First-principles data

When Y2CBrCl [#1] is calculated with DFT (LDA) (remark: doubtful: it includes the strain energy of another functional's geometry), the ΔE_f is -1.73 eV/atom. When Hg7S2Te5 [#160] is calculated with DFT (LDA) (remark: doubtful: it includes the strain energy of another functional's geometry), the ΔE_f is -0.07 eV/atom. We ran RPA@r2SCAN on Ta5V3 [P4/mmm] and found that its ΔE_f is 0.03 eV/atom. When Ni2Ga2S5 [P63/mmc] is calculated with PET-OMat-S (machine-learned potential) (remark: doubtful: it includes the strain energy of another functional's geometry), the ΔE_f is -0.47 eV/atom. We ran OFR2 on HfTiPd4 [Pmma] (remark: doubtful: it includes the strain energy of another functional's geometry) and found that its ΔE_f is -0.72 eV/atom. When Mn2Ga2AlIn [Cm] is calculated with DFT-HSE06 (remark: doubtful: it includes the strain energy of another functional's geometry), the ΔE_f is 0.16 eV/atom. When YLuH2O2S2 [#6] is calculated with BLYP (remark: doubtful: it includes the strain energy of another functional's geometry), the ΔE_f is -2.13 eV/atom. We ran SevenNet-l3i5+D3(BJ) (machine-learned potential) on ZnIn2GeO6 [#146] and found that its ΔE_f is -1.62 eV/atom. We ran DFT-HSE06 on the Ta-Sn compound Ta8Sn [#139] and found that its ΔE_f is -0.05 eV/atom. We ran DFT-r2SCAN on the Ca-Cu-Sn compound CaCu2Sn2 [#139] and found that its ΔE_f is -0.30 eV/atom. When the uranium nickel antimonide UNiSb2 [#129] is calculated with DFT-PBEsol (remark: not the ground state), the ΔE_f is -0.31 eV/atom. When ScAsRu2O6 [#12] is calculated with DFT (LDA) (remark: doubtful: it includes the strain energy of another functional's geometry), the ΔE_f is -1.41 eV/atom. When the silver copper indium sulfide Ag2CuInS4 [#121] is calculated with DFT-r2SCAN, the ΔE_f is -0.32 eV/atom. We ran r2SCAN+rVV10 on WTi2Se6 [P-6m2] and found that its ΔE_f is -0.96 eV/atom. When Zr2V2C3N [#166] is calculated with r2SCAN+SOC, the ΔE_f is -0.98 eV/atom. We ran DFT-PBEsol on the Sc-Rh-Pt compound Sc5RhPt4 [#123] and found that its ΔE_f is -1.16 eV/atom. We ran r2SCAN-L on the Mg-Pd-Ga-Al compound Mg3PdGa2Al3 [#189] and found that its ΔE_f is -0.30 eV/atom. We ran DFT-HSE06 on RuCuCo2Al4 [I4/mmm] and found that its ΔE_f is -0.52 eV/atom. We ran MACE-MPA-0 (machine-learned potential) on Ta2MoCoIr2Si3 [#38] and found that its ΔE_f is -0.64 eV/atom. When the Sc-Pt-Pd-Ga compound Sc2PtPdGa2 [#187] is calculated with DFT-HSE06 (remark: doubtful: it includes the strain energy of another functional's geometry), the ΔE_f is -1.11 eV/atom. When the Co-In-Ag-Al compound Co2InAg3Al4 [#38] is calculated with DFT-r2SCAN, the ΔE_f is -0.21 eV/atom. We ran PET-OMat-S (machine-learned potential) on the iron niobium sulfide FeNb2S6 [#8] (Cm-type order, 56% pairs of dissimilar atoms) (remark: doubtful: it includes the strain energy of another functional's geometry) and found that its ΔE_f is -0.79 eV/atom. When the copper gallium aluminum telluride CuGa4AlTe8 [#111] is calculated with PBEsol+D3 (remark: doubtful: it includes the strain energy of another functional's geometry), the ΔE_f is -0.25 eV/atom. When the Cr-Mn-Co-Al compound CrMnCo4Al2 [#166] is calculated with DFT-HSE06 (remark: doubtful: it includes the strain energy of another functional's geometry), the ΔE_f is -0.12 eV/atom.